1. wurtzite ZnO, Zn(i)-N(O) pair, charge +2, spin 1/2, about C1 symmetry, nucleus: Zn with 3 O at 1.88 to 2.04 Å, 1 N at 2.04 Å and 1 Zn at 2.51 Å, 2.04 Å from the atom with the most spin: r²SCAN on HSE06 geometries quadrupole coupling eQVzz/h of ⁶⁷Zn -26.2 MHz, net spin on the atom (in its Voronoi cell) 0.013 electrons
2. indium gallium zinc oxide (InGaZnO4) in #10, Zn(Ga), Ga and Zn ordered in rows, charge 0, spin 1/2, about Cs symmetry, nucleus: Zn with 5 O at 1.96 to 2.17 Å, 2.07 Å from the atom with the most spin, mean of 2 alike: r²SCAN on HSE06 geometries quadrupole coupling eQVzz/h of ⁶⁷Zn 15.2 MHz, net spin on the atom (in its Voronoi cell) 0.010 electrons